DFT results

DSH gives C₄H₈N₂O₂Se (P-1) a calculated lowest direct band-gap energy E_dir of 5.112 eV. DFT-HSE06 predicts that YGe₃ (Cmcm) (under an applied pressure of 6 GPa) has a V/N of 19.2 Å3/atom. DFT-r2SCAN gives Fe₂Co₄AlZn (P4/nmm) a V/N of 11.3 Å3/atom. DFT-PBEsol gives MnCdAl₂ (I4/mmm) (constrained to the MnGaAl₂ lattice) an average DOS within approximately ±0.2 eV of the Fermi level of 0.279 states/eV per atom, an average band velocity magnitude at EF of 3.196 10⁵ m/s, a spin polarization near EF of 54.65 %, a largest local magnetic moment (spin contribution) of 1.230 μB, a spin-orbit-induced magnetic anisotropy energy (positive for an easy axis) of 0.007 meV per atom and a MAE per unit volume (positive for easy-axis anisotropy) of 0.087 MJ/m³. DFT-r2SCAN gives Li₂HgGeS₃Se (Cc) a heat of formation of -0.83 eV per atom. BEEF-vdW gives Ga₂TeSe (P3m1) a heat of formation of -0.47 eV per atom. DFT-HSE06 gives LiAgAlInS₄ (I-4) (shear strain of +2.25% between the [001] and [100] directions) an effective mass of electrons of 0.29 m_0. DFT (LDA) predicts that CH₄N₂Se (Pmc2₁) (under an applied pressure of 2 GPa) has a calculated lowest direct band-gap energy E_dir of 2.618 eV.